Calculated properties

According to DFT (r2SCAN), C3S6Ta6Ti (C2/m, #12) has a field gradient Vzz (Ti) of 1.43 ×10²¹ V/m², a field gradient's asymmetry (Ti) of 0.13, a quadrupole coupling size (Ti) of 8.54 MHz and a highest NQR line (Ti) of 1.83 MHz.

According to DFT (r2SCAN), Cu2S8Tl2Zr3 (C2/m, #12) has a field gradient Vzz (Tl) of -4.85 ×10²¹ V/m², a field gradient's asymmetry (Tl) of 0.28, a field gradient Vzz (Cu) of 0.36 ×10²¹ V/m², a field gradient's asymmetry (Cu) of 0.70, a quadrupole coupling size (Cu) of 1.91 MHz and a highest NQR line (Cu) of 1.03 MHz.

At the DFT (r2SCAN) level, Ca3In5Ni2 (P4/mbm, #127) shows a field gradient Vzz (Ni) of 2.87 ×10²¹ V/m², a field gradient's asymmetry (Ni) of 0.10, a quadrupole coupling size (Ni) of 11.3 MHz and a highest NQR line (Ni) of 5.64 MHz.

At the DFT (r2SCAN) level, Mg3Rh2 (I4/mmm) shows a field gradient Vzz (Rh) of 2.19 ×10²¹ V/m² and a field gradient's asymmetry (Rh) of 0.00.